DFT results

Compound; Case; Method; Remark; Result
hydroxylated α-cristobalite SiO2(101) (single silanols, 4.9 OH/nm²); "C atom (in C6H19N3Sb; bonded to 3 H and N; C-N 1.45 Å; one of 4 alike) of reacted Sb(NMe2)3 (turned into C6H19N3Sb (with H from the slab, on O)), adsorbate coverage of 0.61 per nm²"; r2SCAN+rVV10; other products may be lower; "C-H bond length (min) 1.09 angstrom; max. C-H bond distance 1.10 angstrom; height relative to the topmost heavy atom of the surface before adsorption 4.9 angstrom"
fluorinated (001) surface of monoclinic HfO2 with a bridging F coverage of 7.6 nm⁻²; C atom (bonded to 3 H and O) of intact adsorbed MeOH, adsorbate coverage of 0.95 per nm²; r2SCAN+rVV10; "one of several forms of this termination; the surface is metastable, as it has a lower form"; "C-H bond length (min) 1.08 angstrom; max. C-H bond distance 1.09 angstrom; bond distance R(C–O) 1.44 angstrom; height relative to the topmost heavy atom of the surface before adsorption 1.8 angstrom"
clean (010)-oriented NiSi surface (Pnma convention, b shorter than a and c); "C atom (bonded to 3 H and C; one of 4 alike) of intact adsorbed SiH3(NiPr2), adsorbate coverage of 0.89 per nm²"; r2SCAN+rVV10; "the thin slab distorts; the surface is metastable, as it has a lower form"; "C-H bond length (min) 1.09 angstrom; max. C-H bond distance 1.10 angstrom; carbon–carbon bond length 1.51 angstrom; height relative to the topmost heavy atom of the surface before adsorption 2.4 angstrom"
pristine Mo(110); "C atom (bonded to 3 H and C; C-C 1.53 Å) of intact adsorbed ZnEt2, adsorbate coverage of 0.89 per nm²"; r2SCAN+rVV10; at best metastable, as a reacted form is lower; "C-H bond length (min) 1.09 angstrom; max. C-H bond distance 1.10 angstrom; height relative to the topmost heavy atom of the surface before adsorption 4.1 angstrom"
bare MgO(100); "C atom (bonded to 3 H and Al; one of 2 alike) of intact adsorbed AlMe2Cl, coverage 0.71 per nm²"; r2SCAN+rVV10; -; "C-H bond length (min) 1.09 angstrom; max. C-H bond distance 1.10 angstrom; bond distance R(C–Al) 1.97 angstrom; height relative to the topmost heavy atom of the surface before adsorption 2.9 angstrom"
bare RuAl (110) substrate; "C atom (in C2H5O; bonded to 2 H, O and C) of reacted Si(OEt)4 (split into C6H15O3Si (on Al and Ru) and C2H5O (on Al and Ru)), adsorbate coverage of 1.00 per nm²"; r2SCAN+rVV10; other products may be lower; "C-H bond length (min) 1.09 angstrom; max. C-H bond distance 1.13 angstrom; bond distance R(C–O) 1.43 angstrom; carbon–carbon bond length 1.51 angstrom; height relative to the topmost heavy atom of the surface before adsorption 2.5 angstrom"
gaseous (tert-butylimido)tris(diethylamido)tantalum (Ta(NtBu)(NEt2)3); "C atom (bonded to 2 H, N and C; one of 6 alike), isolated gas-phase molecule"; r2SCAN+rVV10; -; "C-H bond length (min) 1.09 angstrom; max. C-H bond distance 1.10 angstrom; bond distance R(C–N) 1.46 angstrom; carbon–carbon bond length 1.52 angstrom"
Ru(0001) surface with a 1/4 ML p(2×2) oxygen adlayer in hcp hollow sites; "C atom (in C2H5; bonded to 3 H and C) of the adsorbed product of the step ZnEt2 → ZnEt* + Et*, adsorbate coverage of 0.99 per nm²"; r2SCAN+rVV10; the product may have lower forms; "C-H bond length (min) 1.09 angstrom; max. C-H bond distance 1.13 angstrom; carbon–carbon bond length 1.51 angstrom; height relative to the topmost heavy atom of the surface before adsorption 1.5 angstrom"
Si3N4(0001) (β phase, NH2: 6.0 nm⁻², NH: 6.0 nm⁻²); "C atom (in C2H5Zn; bonded to 2 H, C and Zn) of the adsorbed product of the step N-H* + ZnEt2 → N-ZnEt* + C2H6, adsorbate coverage of 0.67 per nm²"; r2SCAN+rVV10; the product may have lower forms; "C-H bond length (min) 1.09 angstrom; max. C-H bond distance 1.10 angstrom; carbon–carbon bond length 1.53 angstrom; bond distance R(C–Zn) 1.96 angstrom; height relative to the topmost heavy atom of the surface before adsorption 1.7 angstrom"
bare Cu(111); "C atom (bonded to 3 H and N; one of 4 alike) of intact adsorbed SiMe2(NMe2)2, coverage 1.14 per nm²"; r2SCAN+rVV10; -; "C-H bond length (min) 1.09 angstrom; max. C-H bond distance 1.10 angstrom; bond distance R(C–N) 1.48 angstrom; height relative to the topmost heavy atom of the surface before adsorption 2.9 angstrom"
pristine am-InGaZnO4 surface; "C atom (bonded to 3 H and N; one of 2 alike) of intact adsorbed SiH3(NMe2), adsorbate coverage of 0.86 per nm²"; r2SCAN+rVV10; "one small patch, and a learned potential made the glass; at best metastable, as a reacted form is lower"; "C-H bond length (min) 1.09 angstrom; max. C-H bond distance 1.10 angstrom; bond distance R(C–N) 1.48 angstrom; height relative to the topmost heavy atom of the surface before adsorption 1.2 angstrom"
hydroxylated α-Al2O3(0001), with 15.3 bridging OH per nm²; "C atom (in C3H7Cl2Si; bonded to 3 H and C) of the adsorbed product of the step O-H* + Si(nPr)Cl3 → O-Si(nPr)Cl2* + HCl, coverage 0.73 per nm²"; r2SCAN+rVV10; the product may have lower forms; "C-H bond length (min) 1.09 angstrom; max. C-H bond distance 1.10 angstrom; carbon–carbon bond length 1.52 angstrom; height relative to the topmost heavy atom of the surface before adsorption 3.2 angstrom"
clean C54-TiSi2(001); "C atom (bonded to 3 H and C; 2.7 Å above the adsorbate-free surface's top heavy atom) of intact adsorbed AlEt3, adsorbate coverage of 0.64 per nm²"; r2SCAN+rVV10; "the thin slab distorts; the surface is metastable, as it has a lower form"; "C-H bond length (min) 1.09 angstrom; max. C-H bond distance 1.11 angstrom; carbon–carbon bond length 1.54 angstrom"
bare NiAl (110) substrate; "C atom (bonded to 3 H and C; one of 2 alike) of intact adsorbed acetone, adsorbate coverage of 1.08 per nm²"; r2SCAN+rVV10; -; "C-H bond length (min) 1.09 angstrom; max. C-H bond distance 1.10 angstrom; carbon–carbon bond length 1.51 angstrom; height relative to the topmost heavy atom of the surface before adsorption 2.7 angstrom"
bare InP (110) substrate; "C atom (in C2H6Ga; bonded to 3 H and Ga; one of 2 alike) of reacted GaMe3 (split into C2H6Ga (on P) and CH3 (on In)), adsorbate coverage of 0.68 per nm²"; r2SCAN+rVV10; other products may be lower; "C-H bond length (min) 1.09 angstrom; max. C-H bond distance 1.10 angstrom; bond distance R(C–Ga) 1.96 angstrom; height relative to the topmost heavy atom of the surface before adsorption 1.7 angstrom"
p(2×2)-O/Ir(111) (0.25 ML, fcc hollow); "C atom (in C3H9Si; bonded to 3 H and Si; one of 3 alike) of reacted SiHMe3 (split into C3H9Si (on O) and H (on O)), adsorbate coverage of 0.98 per nm²"; r2SCAN+rVV10; other products may be lower; "C-H bond length (min) 1.09 angstrom; max. C-H bond distance 1.10 angstrom; bond distance R(C–Si) 1.85 angstrom; height relative to the topmost heavy atom of the surface before adsorption 2.1 angstrom"